First-principles data

Q: What does r2SCAN-D4/SMD//B3LYP-D4 give for the H2F3⁻-induced splitting of the Si–N bond of the water-solvated silicon nitride cluster Si(OH)F2-NHSiH3 (explicit solvation by 3 further H2O, 1 mol dm⁻³ etchant, by an associative mechanism) (remark: this method missed its lab check; ωB97M-V's Si-N barriers are far below those from measured etch rates)?
A: The Gibbs free energy of activation ΔG‡ at 25 °C for the greatest climb from the reactants or any previously reached minimum is 17.7 kJ mol⁻¹ and the log10(k_Eyring/s⁻¹) per bond at 25 °C with 1 mol/L etchant is 9.7.

Task: estimate the ωB97M-V/SMD//B3LYP-D4 result for the aqueous oxidation of the Si-H bond of Si-H on the dimer of a nine-atom cage cut from Si(100) and capped with H (a cluster model of silicon) by ClO⁻ (3 further explicit waters, etchant at 1 mol/L, an alternative to the lowest path found, one-step oxidation) (remark: this method missed its lab check; only the oxidant's O transfer was searched, and its Cl transfer may be much faster).
Answer: Gibbs free energy of activation ΔG‡ at 25 °C for the greatest climb from the reactants or any previously reached minimum 93.9 kJ mol⁻¹